GeS₄Tl₄ [Cc, no. 9]
functional: a photovoltaic cell's simulation (drift-diffusion, with HSE06's gap and AMSET on r2SCAN's bands)
remark: without piezoelectric scattering
cell efficiency under the laser at 405 nm: 50.0 %
fill factor under the laser at 405 nm: 87 %
short-circuit current per watt under the laser at 405 nm: 322 mA/W

Rb2MoS4 [Pnma]
functional: a photovoltaic cell's simulation (drift-diffusion, with HSE06's gap and AMSET on r2SCAN's bands)
cell efficiency under the laser at 405 nm: 52.4 %
fill factor under the laser at 405 nm: 88 %
short-circuit current per watt under the laser at 405 nm: 326 mA/W
open-circuit voltage under the laser at 405 nm: 1.83 V

Na₂PdS₂ [Cmc2₁, no. 36], light: 405, lifetime: 1, gap: G0W0, bands: semilocal
functional: a photovoltaic cell's simulation (drift-diffusion, with G0W0's gap and AMSET on r2SCAN's bands)
cell efficiency under the laser at 405 nm: 52.0 %
open-circuit voltage under the laser at 405 nm: 1.83 V
short-circuit current per watt under the laser at 405 nm: 321 mA/W
fill factor under the laser at 405 nm: 89 %

GeIn₄S₄ [Pa3̄, no. 205]
functional: a photovoltaic cell's simulation (drift-diffusion, with HSE06's gap and AMSET on r2SCAN's bands)
cell efficiency under the laser at 405 nm: 44.6 %
fill factor under the laser at 405 nm: 88 %
short-circuit current per watt under the laser at 405 nm: 323 mA/W
open-circuit voltage under the laser at 405 nm: 1.57 V

SmHO [P4/nmm], light: 405, lifetime: 1, gap: HSE06, bands: semilocal
functional: a photovoltaic cell's simulation (drift-diffusion, with HSE06's gap and AMSET on r2SCAN's bands)
cell efficiency under the laser at 405 nm: 0.00 %